Calculated properties

GaVCSn (P3m1) / vdW-DF-cx / net moment 0.05 μB/atom
trigonal TiS₂ (P-3m1, #164) / r2SCAN+rVV10 (remark: without LO-TO splitting) / top optical phonon 377 cm-1
rhombohedral Hf₄Ge₃Sn (R3m, #160) / PET-MAD-S 1.6 (machine-learned potential) (remark: doubtful: it relaxed to a cell whose proportions differ from the given one's by over 8%) / shear modulus (Hill average) 38.68 GPa / Young's modulus (Hill average) 103.9 GPa / elastic constant C11 134.3 GPa / elastic constant C12 87.80 GPa / elastic constant C13 100.7 GPa / elastic constant C33 150.4 GPa
Co2Cu3Al2 (R3m), -1% biaxial strain in the (0001) plane / GGA-PBEsol / strain normal to the (0001) plane 0.583 %
cubic Pr₃InC (Pm-3m, #221) / SevenNet-l3i5 (machine-learned potential) / volume 27.8 Å³/atom
hexagonal Mn₃Ni₃BiP₂ (P-6, #174) / GGA-PBE / energy of formation -0.23 eV/atom
hexagonal Zn₄InGaO₇ (P6₃/mmc, #194) / SevenNet-l3i5 (machine-learned potential) / volume 12.3 Å³/atom
hexagonal ZrSiC₂ (P6₃mc, #186) / PET-OMAD-S (machine-learned potential) / elastic constant C44 27.91 GPa